{"compound": "ordered Mg0.4Cd0.2Zn0.4Se(100) surface", "space_group": "I-4m2, No. 119", "system": "8.2 Å thick", "method": "HSE06", "calculated energy band gap [eV]": 2.81}